ordered PbZr<sub>0.5</sub>Ti<sub>0.5</sub>O<sub>3</sub> [P4mm]
functional: PBE
remark: without LO-TO splitting
highest phonon wavenumber at q = 0 (without LO–TO splitting): 794 cm^-1

AgCrSeTe [R3m], +3% biaxial strain in the (0001) plane, other dimensions held
functional: MS2
remark: doubtful: it includes the strain energy of another functional's geometry
total energy per atom referenced to zero strain: 5.298 meV atom⁻¹